In experiments on AgSbO3 (phase not stated), the band gap is 2.3 eV. When AgSbO3 (C2/m) is calculated with optB88-vdW, the theoretical band gap is 0.00 eV.